Calculated properties

polar orthorhombic (Pca21) Hf0.5Zr0.5O2 with La on 3.12% of the cation sites and P on 3.12% of the cation sites, stress-free, one quasi-random Hf15Zr15LaPO64 cell, uniform polarization reversal through the tetragonal structure by HSE06 on r2SCAN+rVV10 geometries → theoretical energy gap (at the transition state) 5.65 eV
zinc blende ZnSe, Ge-for-Zn substitution (Ge_Zn), overall spin moment 1 μB when the defect charge is +1, 0 μB when it is 0 by r2SCAN + one-dimensional multiphonon theory with HSE06 coupling (remark: other routes probably dominate; such values missed their lab check badly, and real capture can be far faster) → electron capture cross section by direct multiphonon emission at room temperature for the defect in charge state +1 1.5e-15 cm², hole capture cross section by direct multiphonon emission at room temperature for the defect in charge state 0 7.3e-21 cm²
clean TiN(100), Cl atom (bonded to W, and to Ti of the surface; Cl-W 2.41 Å, Cl-surface Ti 2.43 Å; one of 2 alike) of intact adsorbed WOCl4, areal coverage of 0.86 per square nanometer by r2SCAN on r2SCAN+rVV10 geometries → ground-state Bader charge of Cl -0.60 e, QTAIM charge of Cl in the presence of the core hole, including the hole's charge -0.03 e, Bader electrons gained by the adsorbate upon core-hole creation (overestimates the charge transfer) 0.68
a-InGaZnO (In:Ga:Zn = 1:4:1), In atom (bonded to 5 O; 3.68 Å from the defect) at an O vacancy (charge +2; the missing O was bonded to 2 Ga and 1 Zn; nearest metals Ga at 1.9 Å, Zn at 2.1 Å, Ga at 2.6 Å, Ga at 3.4 Å and Ga at 3.4 Å) by r2SCAN (remark: such values missed their lab check, which had only other elements; a learned potential made the glass; includes a lasting rearrangement of the glass) → ¹¹⁵In NQCC (C_Q) -74 MHz, electric field gradient asymmetry parameter 0.49
O_i point defect near the interface of a-HfO2 on a-InGa3Zn2O8, at a depth of 4.1 Å in amorphous HfO2 from interface 2, bonded to 2 Hf + 1 O for q = 0 and to 5 Hf for q = -2 by HSE06 (remark: one site in one model; a metastable level; not converged with the cell's size; its depth differs with its charge; this method missed its lab check; includes rebonding) → vertical trap level E_T − E_V(a-InGa3Zn2O8) for charge -1 → -2 3.41 eV, lattice relaxation energy following the vertical -1 → -2 transition 1.98 eV, vertical trap level E_T − E_V(a-InGa3Zn2O8) for charge -2 → -1 0.22 eV, lattice relaxation energy following the vertical -2 → -1 transition 1.21 eV, mass-weighted displacement ΔQ between charge states -1 and -2 16.9 amu^½ Å
O-vacancy defect near the interface of an amorphous Hf0.5Zr0.5O2 film on amorphous SiO2, 1.2 Å into the amorphous Hf0.5Zr0.5O2 from interface 1, total charge 0, reaction: the O vacancy + H2 → 2 H on its cations by HSE06 (remark: one path at one site in one model; may include a change elsewhere in the stack; not checked against measurements) → E_TS relative to neutral site + H2(g) 0.74 eV, relative energy of the final state (zero: separated neutral site and H2 gas molecule) -1.23 eV
Re (P63/mmc), Os on Re's site by PBEsol on r2SCAN geometries (remark: not checked against measurements) → dissolution energy of Os, referenced to bulk Os -0.24 eV
an extra Ni atom in borosilicate glass with four B to 15 Si, charge +1, Fermi level at mid-gap, mean over cells' lowest sites by DD-PBE0 on r2SCAN geometries (remark: not checked against measurements; the glass is a bond-switching model) → solution energy relative to a free nickel atom -2.01 eV
fifth intermediate in the aqueous cleavage of the Si-N bond of Si(CH3)(NH2)2-NHSiH3 (a cluster model of SiCN) by two HF, 3 further explicit waters, etchant at 1 mol/L, its parts already together, associative path; at this point: adduct by ωB97M-V/SMD//B3LYP-D4 → WBI(Si–N_leaving) 0.37, IAO charge on the central Si atom 1.74 e, IAO charge on the leaving N -0.91 e
layered hexagonal (held flat) ZnO with Be on 8.33% of the cation sites, clamped to the wurtzite phase's (0001) plane at 0% biaxial strain, one quasi-random Zn44Be4O48 cell by LDA (remark: not checked against measurements) → lattice parameter a 3.141 Å, c-axis lattice constant 4.913 Å
amorphous In-Ga-Zn oxide (In:Ga:Zn = 3:2:1), In atom (bonded to 5 O; 3.64 Å from the defect) at interstitial H (charge -1; as H on metal; nearest metals In at 1.8 Å, Ga at 2.5 Å, Zn at 2.7 Å, In at 3.0 Å and Ga at 3.1 Å) by LAK on r2SCAN geometries (remark: such values missed their lab check, which had only other elements; a learned potential made the glass; usually not the lowest form at this charge) → ¹¹⁵In NQCC (C_Q) 193 MHz
HfS2 (P-3m1) with As on 1.04% of the S sites (3.1×10²⁰ cm⁻³), bulk layered crystal, periodic array of neutral dopants, at the undoped r2SCAN+rVV10 lattice, no spin-orbit coupling by LAK on r2SCAN+rVV10 geometries (remark: not checked against measurements; the valence band edge is ill-defined) → theoretical mean energy of the second-lowest minority-spin As p level in the gap (above the valence band edge) 0.93 eV, theoretical bottom of the second-lowest minority-spin As p level in the gap (above the valence band edge) 0.91 eV, theoretical top of the second-lowest minority-spin As p level in the gap (above the valence band edge) 0.95 eV, filling of the second-lowest minority-spin As p level in the gap 0.0 %, share on As of the second-lowest minority-spin As p level in the gap 34 %
hydroxylated monoclinic HfO2(-111), with 2.3 terminal OH and 2.3 bridging OH per nm², N atom (bonded to 2 C and Si, and to Hf of the surface) of intact adsorbed SiH3(NEt2), coverage 0.76 per nm² by HSE06 ΔSCF on r2SCAN+rVV10 geometries (remark: not checked against measurements) → core-level N 1s binding-energy shift (relative to N bonded to 2 C and Si in gaseous SiH3(NEt2)) -0.88 eV
Si(100)-(2×1), with one H on each dimer atom, band of the symmetric Al-C stretch of CH3 bonded to Al (one mode per cell) at the reacting site after the step Si-H* + AlMe3 → Si-AlMe2* + CH4, 1.2 nm² cell by rev-vdW-DF2 (remark: not checked against measurements; the product may have lower forms) → IR intensity per cell with the field normal to the surface 12 km/mol
α-cristobalite SiO2(101) slab with single (Q3) silanols at a coverage of 4.9 nm⁻², intact adsorbed Et2S, areal coverage of 0.61 per square nanometer by r2SCAN on r2SCAN+rVV10 geometries → adsorbate-induced vacuum level shift relative to the adsorbate-free surface -0.09 eV
MgAl2O4 spinel, P-for-O substitution (P_O) by DD-RSH-CAM (remark: the host's gap may be too wide; this method missed its lab check) → transition level ε(+3/+1) measured from the VBM 4.25 eV, transition level ε(+3/+1) measured down from the CBM 4.98 eV, transition level ε(+1/0) measured from the VBM 4.61 eV, transition level ε(+1/0) measured down from the CBM 4.62 eV, transition level ε(0/−1) measured from the VBM 5.33 eV, transition level ε(0/−1) measured down from the CBM 3.91 eV
a Si dangling bond (backed by three N) near the interface of Si3N4 on the polar faces of GaN, 1.0 Å into the amorphous Si3N4 from interface 2, the N face, (000-1), of GaN against Si3N4, total charge 0, reaction: Si• + HF → Si-F + H by r2SCAN (remark: one path at one site in one model; not checked against measurements) → reaction energy referenced to isolated reactants, with the products fully separated -0.77 eV
bixbyite In2O3, Zn–vacancy defect pair (Zn_In–V_In), on In bonded to 6 O at 2.18 Å on average and In bonded to 6 O at 2.19 Å on average, magnetization 0 μB per cell at charge -2 and 1 μB per cell at charge -3, not the lowest-energy form at charge -2 by r2SCAN (remark: one charge is never the lowest (negative U); the pair isn't bound at some charges; this method missed its lab check) → transition level ε(−2/−3) measured from the VBM 1.37 eV, transition level ε(−2/−3) measured down from the CBM 0.30 eV
4H-SiC, Ge–O defect pair (Ge_Si–O_C), global-minimum configuration found for each charge state by HSE06 (remark: not checked against measurements) → ΔE_f (q = 0) at a hydrostatic volume change ΔV/V_0 = -1.5% 108 meV, ΔE_f (q = 0) at a hydrostatic volume change ΔV/V_0 = +1.5% -110 meV, formation energy at -2% (001) biaxial strain relative to the unstrained crystal, q = 0 126 meV, formation energy at +2% (001) biaxial strain relative to the unstrained crystal, q = 0 -233 meV, formation energy at -1% strain under [100] uniaxial stress relative to the unstrained crystal, charge state 0, energetically most favourable orientation -102 meV, formation energy at +1% strain under [100] uniaxial stress relative to the unstrained crystal, charge state 0, energetically most favourable orientation -117 meV
CH3C(CH3)NCCH3 on the Al-terminated (10-11) surface of Ni2Al3 by rev-vdW-DF2 (remark: this method missed its lab check) → formation energy relative to CH4(g), NH3(g) and H2(g) 3.56 eV
zinc blende Si0.5Ge0.5, B–vacancy defect pair (B_Si–V_Si), ordered alloy, q = 0, point group Cs by PBEsol at r2SCAN's lattice (remark: the cell may be too small; may depend on the cell's size and k-points) → ⟨d(B–Ge)⟩ over 4 Ge neighbors of the defect B 2.131 Å
NiAl (Pm-3m), Ca on Al's site by RPBE on r2SCAN geometries (remark: not checked against measurements) → dissolution energy of Ca with elemental bulk Ca and Al as reference states 2.66 eV
decomposition of HCHO* into HCO* and H* over Ru(0001) with MeCp preadsorbed at 1.9 × 10¹⁴ cm⁻², lateral cell area: 1.59 nm² by harmonic transition-state theory on optB88-vdW//rev-vdW-DF2 (remark: the same calculation in rev-vdW-DF2 missed its lab check on clean surfaces' barriers) → decadic logarithm of the forward rate coefficient in s⁻¹ at 200 °C 11.9, decadic logarithm of the forward rate coefficient in s⁻¹ at 300 °C 12.1, decadic logarithm of the forward rate coefficient in s⁻¹ at 400 °C 12.2
amorphous ZrO2, one triplet O2 molecule by transition-state theory on r2SCAN+rVV10 (remark: not checked against measurements; a learned potential made the glass; the search can miss sites where the gas takes an electron or reacts; for the intact gas, which may also react with the glass; uncertain by an order of magnitude or more; a real film may be far more permeable; in some cells the gas reacts beyond the saddle, or a lower path may be missing, or the gas is partly an ion, which semilocal DFT favours, or some of the gas's spin passes to the glass, or a structure isn't fully relaxed, or the top is approximate, as no saddle converged, or one of the path's saddles is unconfirmed, so the barrier may be too low) → median log10 gas permeability over 5 cells (mol·m⁻¹·s⁻¹·Pa⁻¹, dilute limit, 25 °C) -84.2, median log10 gas permeability over 5 cells (mol·m⁻¹·s⁻¹·Pa⁻¹, dilute limit, 200 °C) -59.0, median log10 gas permeability over 5 cells (mol·m⁻¹·s⁻¹·Pa⁻¹, dilute limit, 400 °C) -46.2